Computed values

With r2SCAN+rVV10, we obtain for the reaction SbH3(g) → SbH2* + H* (dissociative adsorption; SbH2 goes to the Ge adatom and H to the Ge rest atom) at an adatom and the nearest rest atom (bare Ge and bare Ge) on 2×2 adatom structure of clean Ge(111) (1.66 nm² surface cell) a d(Sb–Ge) at the TS (bond formed) of 2.93 angstrom, a d(H–Ge) at the TS (bond formed) of 1.95 angstrom, a transition-state interatomic distance of the Sb–H bond broken in the reaction of 1.89 angstrom and a minimum possible magnitude of the imaginary frequency at the saddle point of 187 cm⁻¹.